TASK on r2SCAN geometries predicts that Ge-doped AlP (F-43m, 3.8×10²⁰ cm⁻³, 1.56% of Al sites substituted) (without spin-orbit coupling, periodic arrangement of neutral dopant atoms, undoped bulk r2SCAN cell dimensions) (remark: the same calculation in HSE06 missed its lab check; dopant states pin the Fermi level, so the carrier count is an estimate) has an optical mass m_opt of the unperturbed host bands filled to the same electron concentration of 0.337 m₀ and an unscreened plasma frequency ħω_p (rigid-band model of the undoped host, same electron density) of 0.598 eV. r2SCAN meta-GGA gives interstitial H in the near-interface region of the Al2O3/In-terminated InP(001) system (6.1 Å into the InP from interface 2, the lower cation-terminated (001) face of InP against Al2O3, bonded to 1 P at charge +1, bonded to 1 In at charge -1) (remark: one site in one model; shallow levels aren't counted) an equilibrium defect charge state across the full band gap of InP of 1 e. binary-encounter-Bethe (BEB) theory on G0W0 levels//ωB97X-D3(BJ) gives gaseous Hf(NMe2)3(SMe) (name: tris(dimethylamido)(methanethiolato)hafnium) (remark: not checked against measurements) a peak value of the total electron ionisation cross-section Q_ion of 39.0 Å² and an incident electron energy at maximum ionization cross section of 70 eV. PBEsol on HSE06 geometries gives Hf on Si's site next to N on O's site in α-quartz SiO2 in P3221 (charge +2, spin 1/2, about C1 symmetry, nucleus: Si with 3 O at 1.58 to 1.70 Å and 1 N at 1.80 Å, 1.8 Å from the atom with the most spin) (remark: the isotropic part lacks core polarization) an isotropic HFCC of ²⁹Si of 10.6 MHz and an axial spin-dipolar term b of the ²⁹Si A-tensor (A∥ = a_iso + 2b) of -1.57 MHz. DFT (PBEsol) predicts that diffusion of the pair of substitutional Cu and a vacancy on Al sites along the Σ5 (310)[001] symmetric tilt grain boundary in CsCl-type RhAl (remark: not checked against measurements) has a migration energy barrier in the [001] direction of 1.33 eV, a migration energy barrier in the [1-30] direction of 4.62 eV, an excess migration barrier over bulk for the easiest direction of -1.18 eV and a migration barrier in the easiest direction minus the bulk's, plus the segregation energy of -1.55 eV. binary-encounter-Bethe (BEB) theory on G0W0 levels//ωB97X-D3(BJ) predicts that gaseous Sc(MeCp) (name: (methylcyclopentadienyl)scandium) (remark: not checked against measurements) has a peak value of the total electron ionisation cross-section Q_ion of 20.4 Å² and an incident electron energy at maximum ionization cross section of 66 eV. r2SCAN on r2SCAN+rVV10 geometries gives 2H-MoTe2 (P63/mmc) substitutionally doped with fluorine to 2.6×10²⁰ cm⁻³ (1% of the tellurium sites) (3D bulk layered phase, charge-neutral ordered dopants, undoped r2SCAN+rVV10 cell, dopant site with only a mirror plane (m), no spin-orbit) (remark: not checked against measurements; another form is close in energy, and other methods may prefer it) an energy shift of the top of the valence band on doping, with the cores of the host atoms lined up of 0.002 eV, a Bloch character retained by the valence band edge of 98 %, a proportion of the VBM wavefunction residing on F of 0.1 %, a valence band edge spin splitting (minority minus majority) of 0.008 eV, a ΔEC on doping (host-core aligned) of 0.007 eV and an unfolded weight at the conduction band edge Ec of 96 %. PBEsol on HSE06 geometries predicts that an Al dopant on a Zr site complexed with a Cl dopant on an O site (AlZr–ClO) in m-O2Zr (charge -1, spin 1/2, on the O site with 3 Zr at a mean 2.09 Å, about C1 symmetry, nucleus: Zr with 7 O at 2.05 to 2.31 Å, 5.65 Å from the atom with the most spin) has a Voronoi atomic spin population ρ of 0.011 electrons. r2SCAN ΔSCF on r2SCAN+rVV10 geometries gives a surface Rh atom (bonded to 9 Rh, and to F of the adsorbate; level with the adsorbate-free surface's top heavy atom; one of 5 alike) beside the adsorbed product of the step WF6 → WF5* + F* on uncovered (111) face of rhodium (adsorbed at a surface density of 1.01 × 10¹⁴ per cm²) (remark: its lab check passed, but had no case like this; the product may have lower forms) a Rh 3d5/2 BE (vs. EF, one-point calibration to experiment) of 306.87 eV, a binding energy offset of the rhodium 3d5/2 photoemission peak from the substrate's own peak of -0.35 eV, an initial-state contribution to the substrate-referenced rhodium 3d5/2 binding-energy shift of -0.38 eV and a Rh 3d5/2 XPS shift due to final-state effects, measured from the substrate's own peak of 0.03 eV. PBEsol on r2SCAN geometries predicts that vacancy-mediated migration of Be in NiSi in Pnma, No. 62 (substitutional on the Si site, paired with a Si vacancy, b < a < c setting, chemical potentials limited by the elemental phases or spontaneous vacancy formation, competing compounds neglected) (remark: the same calculation in r2SCAN missed its lab check; diffusion in real samples may be far faster) has a diffusion activation energy at the equilibrium vacancy concentration under Ni-rich conditions of 2.09 eV and a diffusion activation energy at the equilibrium vacancy concentration under Si-rich conditions of 3.27 eV. RPBE gives an isolated Cu atom adsorbed on Ru(0001) covered by two pseudomorphic Ni overlayers (remark: not checked against measurements; the adatom is metastable, as it's lower once it enters or rearranges the surface; it's partly embedded in the top layer; the added element's arrangement is assumed) a hopping diffusion barrier E_hop along the lowest-barrier direction of 0.090 eV and an adatom–surface atom exchange barrier, Eex of 0.248 eV. harmonic transition-state theory on RPBE//rev-vdW-DF2 gives the reaction Al(C2H5)2(Cp)* → Al(C2H5)2* + (Cp)* on Al/Cu-terminated η2-CuAl(001) (axes b < c < a) (remark: an adsorbate's ring lies on the surface, and has nearly left its metal; the reactant is unbound in this method, so this means little) a log10 of the forward rate constant in s⁻¹ at 200 °C of 11.0, a log10 of the forward rate constant in s⁻¹ at 300 °C of 11.5 and a log10 of the forward rate constant in s⁻¹ at 400 °C of 11.8.